Calculated properties

Within binary-encounter-Bethe (BEB) theory on Hartree-Fock orbitals with an ωB97M-V threshold, gaseous AlMe3(CO) (name: carbonyltrimethylaluminium) (remark: not checked against measurements) is found to have an electron-impact ionisation rate coefficient for Maxwellian electrons at kT = 2 eV of 4.2e-16 m³/s, an electron-impact ionisation rate coefficient for Maxwellian electrons at kT = 3 eV of 3.2e-15 m³/s, an electron-impact ionisation rate coefficient for Maxwellian electrons at kT = 5 eV of 2e-14 m³/s and an electron-impact ionisation rate coefficient for Maxwellian electrons at kT = 10 eV of 1.1e-13 m³/s.
The etch step (*O)2(*S)SiF + HF(g) + H2O(g) → (*O)(*S)SiF2 + *OH + H2O(g) (HF breaking the Si-O back bond, with H2O as the proton's relay; S in place of one of the site's O neighbours) on hydroxylated α-cristobalite SiO2(101) with 4.9 single silanols per nm² (1.63 nm² cell) was studied in RPBE//r2SCAN+rVV10 (remark: not checked against measurements; a better way to the gas may need less), where its energy of the desorbed gaseous product relative to its adsorbed state equals -0.03 eV.
Within ωB97X-D3(BJ), the gas-phase protolysis Rh(Me-amd)(CO)2 + CH3OH → Rh(CH3O)(CO)2 + HMe-amd (HMe-amd: N,N'-dimethylacetamidine, Me-amd: N,N'-dimethylacetamidinate) is found to have an entropy of activation at 298 K and 1 bar (singlet pathway, from separated reactants) of -179.0 J/(mol K) and a ZPE(TS) − ΣZPE(isolated reactants) for the singlet path of 5.1 kJ/mol.
Within r2SCAN+rVV10, rocksalt-structured ZnO (stress-free, space group Fm-3m, pseudocubic axes a ≤ b ≤ c) (remark: this method missed its lab check) is found to have a soft-mode frequency ω_s in the a direction of 265 1/cm, a soft-mode frequency (E ∥ b) of 265 1/cm, a polar soft-mode frequency ω_SM along c of 265 1/cm, a soft-mode fraction of the ionic dielectric constant along a of 1, a relative weight of the soft mode in the phonon part of the permittivity (E ∥ b) of 1 and a fraction of the c-axis ionic permittivity due to the soft mode of 1.
H loss from cyclo[C(CH2CH3)(SiH3)CHCHCHCH]* to the surface, giving cyclo[C(CH2CH3)(SiH2)CHCHCHCH]* + H*, on Ni/Si-terminated NiSi(111) was studied in optB88-vdW//rev-vdW-DF2 (remark: not checked against measurements), where its reaction energy with each species adsorbed separately equals -0.78 eV.
the gas-phase dissociation SiH2(NEtMe) → SiH2 + NEtMe was studied in PBE0-D3(BJ)//ωB97X-D3(BJ) (remark: not checked against measurements), where its BDE(0 K) equals 3.04 eV.
Within r2SCAN meta-GGA, F on O's site in amorphous InGaZnO4 (cooled at 3 K/ps) (Fermi level at the conduction band minimum, against ½F2 and ½O2) (remark: a learned potential made the glass; not checked against measurements; some sites trap no further electrons) is found to have a σ(E_f) over sites, q = +1 of 0.42 eV.
Within r2SCAN+rVV10, isolated Ta atom on suspended pristine bilayer SiO2 (hexagonal) (remark: not checked against measurements; a lower path may be missing; assumes that the spin changes freely) is found to have a permeation barrier across the sheet, referenced to the lowest-energy site of 2.42 eV.
Within transition-state theory on r2SCAN+rVV10, the reaction Hf(NEtMe)4 → C12H31HfN4* + H* (by C-H scission; Hf(NEtMe)4 = tetrakis(ethylmethylamido)hafnium) at a full inhibitor layer of acetic acid (bound by AcOH → C2H3O2* + ½ H2; 6.7 per nm²) on bare Cu(111) slab (1.48 nm² cell, gas at 10 Pa) (remark: not checked against measurements; a product has no bond to the surface, and might desorb; assumes that the H is carried off; the inhibitors move aside, over an unknown barrier; with estimated vibrations) is found to have a log10(r_net / s⁻¹) per site at 150 °C, competing reactions neglected of -24.6, a log10(r_net / s⁻¹) per site at 250 °C, competing reactions neglected of -20.7 and a log10(r_net / s⁻¹) per site at 350 °C, competing reactions neglected of -18.0.
atomic fluorine adsorbed on Si-terminated CoSi2(111) was studied in detailed balance with unit sticking on rev-vdW-DF2 (remark: this method missed its lab check on binding energies), where its desorption rate constant at 200 °C, log10(k/s⁻¹) equals -38.0, its desorption rate constant at 300 °C, log10(k/s⁻¹) equals -28.8 and its desorption rate constant at 400 °C, log10(k/s⁻¹) equals -22.4.
the gas-phase dissociative ionization e⁻ + MoO(OMe)2 → MoO(OMe)⁺ + OCH3 + 2 e⁻ was studied in PBE0-D3(BJ)//ωB97X-D3(BJ) (remark: not checked against measurements; a ground state's spin is unsure), where its reaction threshold energy from thermochemistry at 0 K equals 11.28 eV.
chlorine on the Sc sublattice at the Σ5 (210)[001] symmetric tilt grain boundary in L1₂-ordered Al3Sc (0.89 solute atoms per nm²) was studied in PBEsol + Landauer transport (remark: the same calculation in r2SCAN missed its lab check on pure metals' clean boundaries), where its additional specific resistance due to the solute equals 0.67 fΩ m², its resistance-area product equals 2.15 fΩ m², its R̄ equals 55.4 % and its G/A (Landauer) equals 0.2580 ×10¹⁵ S/m².
Within scalar-relativistic MP2, a pair of neutral Ne and Br atoms in vacuum (lowest electronic state found, relative to the separate atoms) (remark: not checked against measurements) is found to have an interaction energy at a separation of 2.8 Å of 0.044 eV.
Within rev-vdW-DF2 on r2SCAN+rVV10 geometries, an Zr adatom on suspended graphene with a V_4 vacancy (a C atom plus its three nearest neighbours) (remark: the same calculation in r2SCAN+rVV10 missed its lab check) is found to have a binding energy at the most stable site, relative to the free atom (positive = bound) of 6.78 eV, an energy at the penetration transition state, referenced to the free atom of -6.52 eV, an energy at the most stable site relative to an adatom on the pristine sheet of -4.63 eV and an energy at the top of the pass-through path measured from the adatom state on the pristine monolayer of -4.37 eV.
Within r2SCAN meta-GGA, C-vacancy-assisted migration of C-site O in 4H-SiC (path: the lowest for long-range travel within one plane, charge 0) (remark: a rival form or path lies close; not checked against measurements) is found to have an E_m(ΔV/V_0 = -1.5%, hydrostatic strain) of 3.302 eV, an E_m(ΔV/V_0 = +1.5%, hydrostatic strain) of 3.208 eV, an E_m at -2% biaxial (001) in-plane strain of 3.459 eV, an E_m at +2% biaxial (001) in-plane strain of 2.993 eV, a migration energy at -1% strain under uniaxial stress along [100], most favorable orientation of 3.395 eV and a migration energy at +1% strain under uniaxial stress along [100], most favorable orientation of 3.205 eV.
the aqueous-phase reaction of HF with Si(OH)3-SiH3 (Si cluster model) that breaks the Si-Si bond (no further explicit waters, etchant at 1 mol/L, direct path with no adduct) was studied in DLPNO-CCSD(T)/CBS//B3LYP-D4 plus ωB97M-V/SMD solvation (remark: this method missed its lab check), where its ΔG of the reactant complex vs. separated reactants (25 °C) equals 8.2 kJ/mol, its Gibbs energy of the transition state relative to the separated reactants (Si-F forms, Si-Si breaks and H transfer, 25 °C) equals 177.5 kJ/mol and its relative Gibbs energy of the post-reaction complex (25 °C, separated reactants as zero) equals -134.6 kJ/mol.
Within rev-vdW-DF2, SiBrCH3 adsorbed on Si-terminated tetragonal WSi2(112) (remark: this method missed its lab check) is found to have a ΔE_f [CH4(g)/SiH4(g)/HBr(g)/H2(g) reference] of -1.50 eV.
Within r2SCAN on HSE06 geometries, a Sn atom occupying a Hf lattice site (Sn(Hf)) in monoclinic HfO2 (charge +1, spin 1/2, about C1 symmetry, nucleus: O with 1 Sn at 2.16 Å and 2 Hf at 2.17 to 2.24 Å, with the most spin) is found to have an oxygen-17 quadrupole coupling constant (QCC) of -8.71 MHz and a Voronoi atomic spin population ρ of 0.589 electrons.
Pca2₁ Hf0.5Zr0.5O2 with 6.25% La on cation sites, compensated by vacancies on 1.56% of O sites ((001) film at +3% biaxial strain, one quasi-random Hf15Zr15La2O63 cell) was studied in r2SCAN+rVV10 (remark: not checked against measurements), where its computed band gap (counting any defect levels) equals 3.85 eV.
A P atom occupying a Si lattice site (P(Si)) in PtSi (Pnma, no. 62) was studied in LAK + defect scattering theory (remark: not checked against measurements; the crystal distorts easily, so it may depend on the cell), where its average residual resistivity per at.% over crystal directions, dilute limit equals 8.02 μΩ cm per at.%.
Within ωB97M-V/SMD//B3LYP-D4, the second intermediate in the cleavage of the Si–Sn bond of the SiGeSn cluster model SiH2(OH)-SnH3 by HF2⁻ in aqueous solution (3 further explicit waters, etchant at 1 mol/L, direct path with no adduct; at this point: with the bond broken and a new group on the center) is found to have a q_IAO(central Si) of 1.45 e and an intrinsic atomic orbital (IAO) charge of the departing tin of -0.19 e.
Within DFT-LDA, Pca2₁ ZrO2 with 6.25% In on cation sites, compensated by vacancies on 1.56% of O sites ((111) film at -2% biaxial strain, one quasi-random Zr30In2O63 cell) (remark: not checked against measurements) is found to have a computed band gap (counting any defect levels) of 3.42 eV.
the gas-phase reaction Ta(NEtMe)5 + H2S → Ta(NEtMe)4(SH) + HNEtMe was studied in transition-state theory on ωB97M(2)//PBE0-D3(BJ) (remark: not checked against measurements; the barrier from the reactants' complex may be much higher), where its log10 of the pseudo-first-order rate coefficient (s⁻¹) at 200 °C under 100 Pa of the co-reactant equals -1.5, its log10 of the pseudo-first-order rate coefficient (s⁻¹) at 300 °C under 100 Pa of the co-reactant equals -0.9 and its log10 of the pseudo-first-order rate coefficient (s⁻¹) at 400 °C under 100 Pa of the co-reactant equals -0.5.
Within ωB97X-D3(BJ), the gas-phase protolysis Ru(EtCp)2 + HCOOH → Ru(EtCp)(HCOO) + EtCpH (EtCpH: 1-ethylcyclopentadiene) is found to have a r(Ru–C) of the reacting bond in the first reactant of 2.16 Å, a Mayer bond order (MBO) of the reactive Ru–C bond in the first reactant of 2.42, a Hirshfeld charge q_Ru in reactant 1 of 0.30 e, a length of the reacting H–O bond in the second reactant of 0.97 Å and a Mayer bond order of the reacting H-O bond in the second reactant of 0.95.
A Zn atom (bonded to 4 O; 3.85 Å from the defect) at interstitial H (charge -1; as a hydroxyl; nearest metals Zn at 2.4 Å, Ga at 2.4 Å, Zn at 2.4 Å, Zn at 2.7 Å and Zn at 2.7 Å) in gallium zinc oxide (amorphous, 1 Ga per 2 Zn) was studied in HSE06 on r2SCAN geometries (remark: such values missed their lab check; a learned potential made the glass; metals trap two of the electrons, and in HSE06 such forms are almost never as stable as charge +1), where its C_Q (e²qQ/h) of ⁶⁷Zn equals 33.1 MHz.
the reaction of water with Ge(GeH3)2F-H (a cluster model for germanium) that breaks the Ge-H bond in aqueous solution (3 further explicit waters, in pure water, associative path) was studied in r2SCAN-D4/SMD//B3LYP-D4 (remark: this method missed its lab check), where its ΔG of the reactant complex vs. separated reactants (25 °C) equals 20.4 kJ/mol, its Gibbs energy of the addition intermediate at 25 °C measured from the isolated reactants equals 18.2 kJ/mol, its free energy of the second transition state (Ge–H bond breaking with 4 hydrogen transfers) with respect to the isolated reactants at 25 °C equals 112.7 kJ/mol and its relative Gibbs energy of the post-reaction complex (25 °C, separated reactants as zero) equals -4.7 kJ/mol.
Within r2SCAN meta-GGA, the Σ9 (221)[1-10] symmetric tilt grain boundary in CsCl-type NiAl (pulled along its normal at 0 K with the lateral lattice held, 56-site bicrystal 4.0 Å across at its narrowest with boundaries 14 Å apart, 450 eV cutoff, strain counted from the clean bicrystal's length) (remark: a lower structure of the boundary may exist) is found to have a distance between the Al-Ni neighbours that the load stretches most (at 0% strain) of 2.55 Å and a maximum void radius (center to nearest nucleus) at 0% strain of 2.1 Å.
A Br atom occupying a S lattice site (Br(S)) in 2H-MoS2 was studied in DD-RSH-CAM (remark: this method missed its lab check), where its most positive stable charge state equals 1 e.
a shorted capacitor of wurtzite Al0.67Sc0.33N (0001) between Pt(111) electrodes (8 cation planes thick, ordered alloy with zigzag chains of the rarer cation, fcc Pt strained to fit the film, abrupt single-domain model, with Al in place of all the outermost cations at its top interface, polarized away from the top interface) was studied in LDA on r2SCAN+rVV10 geometries (remark: not checked against measurements), where its electric field across the film thickness (negative when opposing the polarisation) equals 1.1 MV/cm.
the aqueous cleavage of the Si-O bond of Si(CH3)3-OSiH3 (a cluster model of a low-k organosilicate) by water (helped by NH3) (3 further explicit waters, etchant at 1 mol/L, direct path with no adduct) was studied in ωB97M-V/SMD//B3LYP-D4 (remark: this method missed its lab check), where its electronic energy ΔE of the prereaction complex referenced to the free reactants equals -30.1 kJ/mol, its electronic energy of the transition state relative to the separated reactants (Si-O forms, Si-O breaks and H transfer) equals 34.7 kJ/mol and its electronic energy of the product complex relative to the isolated reactants equals -31.2 kJ/mol.
a single Hf dopant replacing a host atom 2.2 Å under the Ir(111) surface was studied in RPBE on rescaled rev-vdW-DF2 geometries (remark: the same calculation in rev-vdW-DF2 missed its lab check on pure metals), where its substitution energy E_sub (Hf on the Ir site, elemental solid reference states) equals -3.02 eV and its segregation energy relative to the equivalent site 4.4 Å below the surface (negative if this site is favored) equals -0.67 eV.
An O atom (bonded to 2 In and 2 Ga; 2.43 Å from the defect) at an O vacancy holding two H (charge 0; as two H on metals; the missing O was bonded to 3 In and 1 Zn; nearest metals Zn at 2.1 Å, In at 2.2 Å, In at 2.3 Å, In at 2.5 Å and Zn at 3.1 Å) in amorphous In-Ga-Zn oxide (In:Ga:Zn = 4:2:3) was studied in r2SCAN meta-GGA (remark: not checked against measurements; a learned potential made the glass; with the core hole its sign may differ), where its O 1s binding energy shift in the initial-state approximation, relative to the O mean in the pristine film equals -0.14 eV and its initial-state O 1s core-level shift (CLS) from the same atom's binding energy in the pristine structure equals 0.01 eV.